DFT results

With PBE+D3, we obtain for Pb_Ga (site 2 of 3) in Ga₃Al₅N₈ [No. 156] (16.7% Pb doping) (remark: doubtful: the moment doesn't fit the electron count, so bands are partly filled on this k-mesh) a net spin magnetic moment per cell of 0.779 μB and a highest spin moment of any atom of 0.299 μB.
With MACE-MPA-0 (machine-learned potential), we obtain for Ge2Se3S [P1] an atomic volume of 30.7 A^3/atom.
Calculations on FeSe [No. 186] with DFT-PBE (remark: not the ground state) yield a magnetic moment of 1.77 μ_B/atom.
Calculations on v_O⁰ in 2H-BaCoO₃ (supercell of 30 atoms) with DFT (r2SCAN) yield an average outward movement of the atoms coordinating the defect site of 0.107 Å and a maximum atomic displacement in the host lattice of 0.156 Å.
Calculations on the (100) surface of Sc3In2AlN6 [C2/m] (9.5 Å film) with DFT-PBEsol yield an electron affinity of 3.63 eV.
With DFT (r2SCAN), we obtain for Mo₄S₅TeSe₂ [No. 6] (remark: doubtful: it includes the strain energy of another functional's geometry) a formation energy of -0.80 eV atom⁻¹.
With PET-OMAD-S (machine-learned potential), we obtain for the (010) surface of Al5P2As3 [Cm] (5.9 Å film) a surface energy σ of 0.91 J/m2.
Calculations on the (111) L12 ScPd₃ surface [No. 221] (slab thickness = 6.8 Å) with DFT-PBE yield an electron work function of 4.44 eV.
Calculations on v_Br⁰ (next to 3 Li) in LiSbBr₄ [No. 166] (supercell of 24 atoms) with PBE+D3(BJ) (remark: doubtful: the moment doesn't fit the electron count, so bands are partly filled on this k-mesh) yield a calculated largest spacing between adjacent energy levels near the Fermi level of 1.026 eV and a calculated gap between the highest occupied and lowest unoccupied levels of 0.000 eV.
Calculations on W_Ta in fergusonite LuTaO₄ [No. 15] (1 in every 4 substituted) with DFT-PBEsol yield a lattice parameter a of 6.856 Å, a unit-cell parameter b of 10.80 Å, a lattice constant c of 5.015 Å, an average distance from the dopant site to its 4 nearest neighbors of 1.900 Å and a ΔV/V (per-atom volumes) of -0.048 %.
With HSE06@PBE, we obtain for the (100) surface of GaAl4As5 [Imm2] (8.1 Å film) a valence band maximum below the vacuum level of 5.69 eV.
Calculations on an ultrathin sheet of SrHfSe₆ with DFT-PBEsol (remark: doubtful) yield an average DOS within approximately ±0.4 eV of the Fermi level of 0.331 states/eV per atom.
Calculations on the (101̄0) CdMn₃Te₄ surface [No. 164] (slab thickness = 3.7 Å) with DFT-PBE (remark: not the ground state) yield an electron work function of 4.48 eV.
Calculations on v_N⁰ in rock-salt ZrN (supercell of 32 atoms) with DFT-PBE yield an average DOS within approximately ±0.4 eV of the Fermi level of 0.360 states/eV per atom.
With WC, we obtain for the (110) Sn₂SiGe surface [No. 44] (H-passivated thin film, t = 8.3 Å) an electron affinity of 3.69 eV.
Calculations on the (100) LaIr₂Si₂ surface [No. 129] (slab thickness = 8.4 Å) with DFT-PBEsol yield a mean nearest-neighbour (NN) spacing of 2.530 Å, an extent of the slab's atomic coordinates along the surface normal of 6.360 Å and a separation of the closest pair of atoms of 2.348 Å.
Calculations on BaCuInH6 [F-43m] with MACE-MPA-0 (machine-learned potential) yield an atomic volume of 13.0 A^3/atom.
Calculations on Ga₄C₃ [No. 166] with RPBE yield a calculated gap between the highest occupied and lowest unoccupied levels of 0.172 eV.
Calculations on the (112̄0) GaAl₄As₃Sb₂ surface [No. 160] (slab thickness = 8.3 Å) with DFT (r2SCAN) yield a mean nearest-neighbour (NN) spacing of 2.482 Å, an extent of the slab's atomic coordinates along the surface normal of 7.244 Å and a separation of the closest pair of atoms of 2.422 Å.
Calculations on Liᵢ⁰ in chalcopyrite MgSiAs₂ [No. 122] (32-atom supercell, referenced to the pure elements) with SevenNet-l3i5 (machine-learned potential) yield a defect formation energy of -0.38 eV.
With DFT-PBE, we obtain for the (101) TiMo₅ surface [No. 123] (slab thickness = 9.0 Å) an electron work function of 3.75 eV.
With DFT-PBEsol, we obtain for the (100) surface of PdNi3 [Pmmn] (6.2 Å film) an electron work function of 5.24 eV.
With DFT-PBEsol, we obtain for the (010) Ta₂AsP surface [No. 44] (slab thickness = 5.1 Å) an average DOS within approximately ±0.2 eV of the Fermi level of 0.805 states/eV per atom.
As measured, Ta2O5 (phase not stated) has an electron affinity of 3.3 eV. With DFT-PBE, we obtain for the (010) surface of Ta2O5 [Pmmn] (6.6 Å film) an electron affinity of 3.69 eV.
Calculations on a neutral Al-on-In antisite in Al3InPAs3 [Pm] (32-atom cell) with hybrid DFT (HSE06) yield a calculated largest spacing between adjacent energy levels near the Fermi level of 2.255 eV and a calculated gap between the highest occupied and lowest unoccupied levels of 2.255 eV.
Calculations on an ultrathin sheet of CuI [No. 156] (number of layers: 3) with r2SCAN+D3(BJ) yield a mean nearest-neighbour (NN) spacing of 2.579 Å, a vertical height h between the lowest and highest atoms of 18.25 Å and an average interlayer spacing of 7.216 Å.
Calculations on a sheet of SnPt2S2Se4 [C2] (2 layers) with r2SCAN+D3(BJ) yield a harmonic average of the effective mass of holes over crystal directions of 1.101 m_0.
Calculations on the (110) IrCo₂Ni surface [No. 47] (slab thickness = 6.3 Å) with DFT-PBE (remark: not the ground state) yield a magnetic moment of 1.16 μ_B/atom.
With DFT-PBE, we obtain for the (111) surface of L12 PdAu3 [Pm-3m] (9.3 Å film) (remark: doubtful) an average DOS within approximately ±0.2 eV of the Fermi level of 0.392 states/eV per atom.
With DFT-PBEsol, we obtain for MnP-type PdGe [Pnma] an average DOS within approximately ±0.4 eV of the Fermi level of 0.288 states/eV per atom.
Calculations on the (100) Ge₄S₃Se₅ surface [No. 5] (slab thickness = 5.1 Å) with HSE06@PBE yield a calculated smallest valence-to-conduction band gap at the same k-point of 1.524 eV.
Calculations on In_Sn in SnGe [No. 216] (1 in every 16 substituted) with DFT (r2SCAN) (remark: doubtful) yield an average DOS within approximately ±0.4 eV of the Fermi level of 0.114 states/eV per atom.